First-principles data

Formula  System  Method  Remark  Adsorption energy of the intact molecule, negative when bound [eV]
a-WO₃ surface (4.1 OH nm⁻²) representing the native oxide of tungsten  tetrakis(dimethylamido)hafnium adsorbed on a full inhibitor layer of acetic acid (bound by AcOH + OH* → C2H3O2* + H2O; 3.4 per nm²), less one molecule per cell,, supercell area of 1.46 nm²  r2SCAN+rVV10  not checked against measurements; one patch of a glass that a learned potential made  -1.60
amorphous Si₂N₂O surface terminated with 1.7 NH₂, 3.4 OH and 3.4 NH groups per nm²  HfCl4 adsorbed on a full inhibitor layer of (dimethylamino)trimethylsilane (bound by SiMe3(NMe2) + H* → SiC3H9* + C2H7N; 2.5 per nm²), less one molecule per cell,, supercell area of 1.18 nm²  r2SCAN+rVV10  not checked against measurements; one patch of a glass that a learned potential made; the slab has a lower form  -1.13
amorphous SiO₂ with 4.1 OH/nm²  (1-ethyl-1,4-cyclohexadiene)(ethylbenzene)ruthenium adsorbed on a full inhibitor layer of trimethoxy(propyl)silane (bound by Si(nPr)(OMe)3 + H* → SiC5H13O2* + CH4O; 2.8 per nm²), supercell area of 1.45 nm²  r2SCAN+rVV10  not checked against measurements; crowded by its periodic images; one patch of a glass that a learned potential made; the slab has a lower form  -0.60
bare Mo(110)  bis(acetylacetonato)dioxomolybdenum adsorbed on a full inhibitor layer of acetic acid (bound by AcOH → C2H3O* + O* + ½ H2; 3.9 per nm²), 1.54 nm² cell  optB88-vdW//r2SCAN+rVV10  not checked against measurements  -2.74
amorphous Ta₂O₅ with 4.7 OH/nm²  tricarbonyl(trimethylenemethane)ruthenium adsorbed on a full inhibitor layer of aniline (bound by aniline + OH* → C6H6N* + H2O; 3.9 per nm²), supercell area of 1.27 nm²  rev-vdW-DF2//r2SCAN+rVV10  not checked against measurements; one patch of a glass that a learned potential made; the slab has a lower form  -0.46
bare Cu(111) slab  RuO4 adsorbed on a full inhibitor layer of 1,2,4-triazole (bound by triazole → C2H2N3* + ½ H2; 5.4 per nm²), less one molecule per cell,, supercell area of 1.48 nm²  r2SCAN+rVV10  not checked against measurements; the inhibitors move aside, over an unknown barrier  -3.45
amorphous Si3N4 with 4.3 NH2 and 4.3 NH per nm²  bis(acetylacetonato)dioxomolybdenum adsorbed on a full inhibitor layer of acetic acid (bound by AcOH + NH2* → C2H3O2* + NH3; 4.3 per nm²), less one molecule per cell,, 1.16 nm² cell  rev-vdW-DF2//r2SCAN+rVV10  not checked against measurements; crowded by its periodic images; one patch of a glass that a learned potential made; the slab has a lower form  -0.89
Ru(0001) surface covered by a quarter monolayer of oxygen on hcp sites in a (2×2) pattern  tricarbonyl(2,3-dimethylbutadiene)ruthenium adsorbed, supercell area of 1.01 nm²  rev-vdW-DF2//r2SCAN+rVV10  not checked against measurements  -3.09
bare W(110) slab  MoF6 adsorbed on a full inhibitor layer of acetic acid (bound by AcOH → C2H3O2* + ½ H2; 7.4 per nm²), supercell area of 1.48 nm²  rev-vdW-DF2//r2SCAN+rVV10  not checked against measurements; the adsorbed precursor is ionized, so this holds only at about one per cell  -1.46
bare TiN(100)  bis(ethylcyclopentadienyl)ruthenium adsorbed on a full inhibitor layer of acetylacetone (enol) (bound by Hacac → C5H7O2* + ½ H2; 3.4 per nm²), less one molecule per cell,, 1.78 nm² cell  optB88-vdW//r2SCAN+rVV10  not checked against measurements; its electronic state is in doubt  -0.79
bare (001) face of TiSi₂ in the C54 structure (Strukturbericht notation)  bis(cyclopentadienyl)dimethylhafnium adsorbed, supercell area of 1.57 nm²  RPBE//r2SCAN+rVV10  not checked against measurements; a lower, reacted state exists; the slab has a lower form  0.06
amorphous Al2O3 with 7.2 OH per nm²  MoO2Cl2 adsorbed on a full inhibitor layer of hexanethiol (bound by HexSH + OH* → C6H13S* + H2O; 4.5 per nm²), 1.11 nm² cell  ωB97M-V//r2SCAN+rVV10  not checked against measurements; includes a rearrangement of the surface; one patch of a glass that a learned potential made; the slab has a lower form  -0.54
clean p(2×2)-reconstructed Si₀.₅Ge₀.₅(100) surface with asymmetric dimers  SiHCl3 adsorbed, supercell area of 1.22 nm²  rev-vdW-DF2//r2SCAN+rVV10  not checked against measurements; one random arrangement of the alloy  -0.40
amorphous HfO2 with 6.7 OH per nm²  HfCl4 adsorbed on a full inhibitor layer of butylamine (bound by BuNH2 + OH* → C4H10N* + H2O; 4.2 per nm²), 1.19 nm² cell  HSE06-D3(BJ)//r2SCAN+rVV10  not checked against measurements; it binds more strongly between the inhibitors; one patch of a glass that a learned potential made  -0.93
bare Si(100) in the p(2×2) buckled-dimer reconstruction  BCl3 adsorbed, supercell area of 1.18 nm²  HSE06-D3(BJ)//r2SCAN+rVV10  not checked against measurements  -1.16
hydroxylated monoclinic ZrO₂(-111) with 4.5 bridging OH nm⁻²  bis(ethylcyclopentadienyl)ruthenium adsorbed on a full inhibitor layer of butanethiol (bound by BuSH + OH* → C4H9S* + H2O; 3.0 per nm²), less one molecule per cell,, supercell area of 1.33 nm²  r2SCAN+rVV10  not checked against measurements; includes a rearrangement of the surface  -1.07